Simulation summary

compound, space group, method, result
monoclinic YCBr, "C2/m, No. 12", r2SCAN+rVV10, NN C–C separation 1.33 Å; distance between the nearest yttrium and carbon atoms 2.32 Å; distance between the nearest yttrium and bromine atoms 2.87 Å
olivine Mn₂GeS₄, -, r²SCAN, distance between the nearest germanium and sulfur atoms 2.19 Å; distance between the nearest manganese and sulfur atoms 2.51 Å
hexagonal LaHAt₂, "P6₃/mmc, No. 194", r2SCAN+rVV10, distance between the nearest lanthanum and hydrogen atoms 2.46 Å; distance between the nearest lanthanum and astatine atoms 3.35 Å
monoclinic PtAg₂Br₈, "C2/m, No. 12", r2SCAN+rVV10, NN Br–Br separation 2.43 Å; distance between the nearest platinum and bromine atoms 2.48 Å; distance between the nearest silver and bromine atoms 2.59 Å
orthorhombic GaOF, "Pmmn, No. 59", r2SCAN+rVV10, distance between the nearest gallium and fluorine atoms 1.92 Å; distance between the nearest gallium and oxygen atoms 1.93 Å
wurtzstannite copper zinc tin sulfide, -, r²SCAN, distance between the nearest copper and sulfur atoms 2.29 Å; distance between the nearest zinc and sulfur atoms 2.34 Å; distance between the nearest tin and sulfur atoms 2.43 Å
triclinic Eu₂CuS₂O₁₄Te₂, "P1̄, No. 2", r²SCAN, distance between the nearest sulfur and oxygen atoms 1.46 Å; distance between the nearest tellurium and oxygen atoms 1.88 Å; distance between the nearest copper and oxygen atoms 1.91 Å; distance between the nearest europium and oxygen atoms 2.39 Å
rocksalt tin(II) selenide, "Fm3̄m, No. 225", r2SCAN+rVV10, distance between the nearest tin and selenium atoms 2.99 Å
tetragonal CoAg₂F₆, "P4₂/mnm, No. 136", r²SCAN, distance between the nearest cobalt and fluorine atoms 1.83 Å; distance between the nearest silver and fluorine atoms 2.18 Å
inverse spinel nickel aluminum oxide, "Imma, No. 74", r2SCAN+U, distance between the nearest aluminum and oxygen atoms 1.90 Å; distance between the nearest nickel and oxygen atoms 1.95 Å
MgCuAs, P4/nmm, r²SCAN, distance between the nearest copper and arsenic atoms 2.54 Å; distance between the nearest magnesium and arsenic atoms 2.67 Å
triclinic RuP₃, "P1̄, No. 2", r²SCAN, NN P–P separation 2.18 Å; distance between the nearest ruthenium and phosphorus atoms 2.29 Å
orthorhombic Cu₄Y₃Si₄, "Immm, No. 71", r²SCAN, NN Si–Si separation 2.40 Å; distance between the nearest copper and silicon atoms 2.45 Å; distance between the nearest yttrium and silicon atoms 2.92 Å; distance between the nearest yttrium and copper atoms 2.94 Å
MnSiO3, C2/c, r2SCAN+U, distance between the nearest silicon and oxygen atoms 1.61 Å; distance between the nearest manganese and oxygen atoms 2.05 Å
monoclinic TaMnTe₄, "C2/m, No. 12", r2SCAN+rVV10, distance between the nearest manganese and tellurium atoms 2.76 Å; distance between the nearest tantalum and tellurium atoms 2.78 Å
rhombohedral ZnSr, "R3̄m, No. 166", r2SCAN+rVV10, NN Zn–Zn separation 2.59 Å; distance between the nearest strontium and zinc atoms 3.29 Å
antiperovskite tetracobalt nitride, -, r²SCAN, distance between the nearest cobalt and nitrogen atoms 1.85 Å; NN Co–Co separation 2.62 Å
triclinic Ti₂CrO₅, "P1̄, No. 2", r2SCAN+U, distance between the nearest titanium and oxygen atoms 1.81 Å; distance between the nearest chromium and oxygen atoms 1.98 Å
rhombohedral Y₄Ba₃O₉, "R32, No. 155", r²SCAN, distance between the nearest yttrium and oxygen atoms 2.21 Å; distance between the nearest barium and oxygen atoms 2.66 Å
infinite-layer CuCaO₂, -, r²SCAN, distance between the nearest copper and oxygen atoms 1.92 Å; distance between the nearest calcium and oxygen atoms 2.49 Å
orthorhombic yttrium orthocobaltite, "Pnma, No. 62", r²SCAN, distance between the nearest cobalt and oxygen atoms 1.91 Å; distance between the nearest yttrium and oxygen atoms 2.22 Å
tetragonal AlGa₂Ag₃Se₆, "I4̄, No. 82", r²SCAN, distance between the nearest aluminum and selenium atoms 2.40 Å; distance between the nearest gallium and selenium atoms 2.42 Å; distance between the nearest silver and selenium atoms 2.65 Å
monoclinic palladium difluoride, "P2₁/c, No. 14", r2SCAN+rVV10, distance between the nearest palladium and fluorine atoms 1.98 Å
monoclinic triiron tetraselenide, "C2/m, No. 12", r²SCAN, distance between the nearest iron and selenium atoms 2.45 Å
rhombohedral Sn₃ZnSb₄, "R3m, No. 160", r2SCAN+rVV10, distance between the nearest zinc and antimony atoms 2.58 Å; distance between the nearest tin and antimony atoms 2.81 Å
hexagonal Co₁₂P₇, "P6̄, No. 174", r²SCAN, distance between the nearest cobalt and phosphorus atoms 2.13 Å
ZnSb2O4, P42/mbc, r²SCAN, distance between the nearest antimony and oxygen atoms 1.95 Å; distance between the nearest zinc and oxygen atoms 2.07 Å
orthorhombic niobium dioxychloride, "Pnma, No. 62", r2SCAN+rVV10, distance between the nearest niobium and oxygen atoms 1.80 Å; distance between the nearest niobium and chlorine atoms 2.62 Å
monoclinic LiSe₂Br₆, "C2/m, No. 12", r2SCAN+rVV10, distance between the nearest selenium and bromine atoms 2.32 Å; distance between the nearest lithium and bromine atoms 2.61 Å
tetragonal Ti₄Sr₃BaO₁₂, "P4/mmm, No. 123", r²SCAN, distance between the nearest titanium and oxygen atoms 1.94 Å; distance between the nearest strontium and oxygen atoms 2.74 Å; distance between the nearest barium and oxygen atoms 2.78 Å
rhombohedral MnGe₃Br₈, "R3̄m, No. 166", r2SCAN+U+rVV10, distance between the nearest manganese and bromine atoms 2.71 Å; distance between the nearest germanium and bromine atoms 2.80 Å
C12H12Br2HgN2, P-1, r2SCAN+rVV10, distance between the nearest hydrogen and carbon atoms 1.08 Å; distance between the nearest nitrogen and carbon atoms 1.33 Å; NN C–C separation 1.39 Å; distance between the nearest nitrogen and mercury atoms 2.36 Å; distance between the nearest mercury and bromine atoms 2.60 Å